Task: estimate the ωB97M-V/SMD//B3LYP-D4 with no outer waters and a literature proton hydration energy result for the aqueous equilibrium C6H5O7³⁻ ⇌ C6H4O7⁴⁻ + H⁺ (ligand, in any protonation state: citrate) (remark: this method missed its lab check; the method's mean absolute error on like measurements is 3.0 log units).
Answer: acid dissociation constant (pKa) at 25 °C 28.3 and standard-state reaction Gibbs free energy (25 °C) 161.3 kJ mol⁻¹

Q: What does LAK ΔSCF on r2SCAN geometries give for an In atom (with a share of the trapped electrons; neighbours O at 2.12, 2.16, 2.17, 2.20 and 2.47 Å; nearest metal Ga at 2.77 Å; 3.69 Å from the defect) at an O vacancy holding one H (charge -1; as H on metal; the missing O was bonded to 3 In and 1 Ga; nearest metals In at 2.1 Å, Ga at 2.2 Å, In at 2.5 Å, In at 2.7 Å and In at 3.7 Å) in amorphous In-Ga oxide (In:Ga = 3:1) (remark: not checked against measurements; a learned potential made the glass; it may ionize in a larger cell; metals trap two of the electrons, and in HSE06 such forms are almost never as stable as charge +1; without the cell's charged background, about 0.2 eV higher per unit of positive charge)?
A: The In 3d binding energy relative to the average for indium in the defect-free film is -0.68 eV.

Task: estimate the r2SCAN result for CsCl-type ScRh (r²SCAN geometry).
Answer: ρλ at constant λ 17.4 ×10⁻¹⁶ Ω m²

Q: What does r2SCAN+rVV10 give for wurtzite-structure GaN containing 8.33 at.% lithium and 8.33 at.% phosphorus relative to total cations (0 GPa, Ga40Li4P4N48 quasirandom supercell, single configuration, one polar domain) (remark: functionals disagree widely)?
A: The clamped-ion piezoelectric constant e33 is -0.77 C m⁻² and the internal-strain term of e33 is 1.25 C m⁻².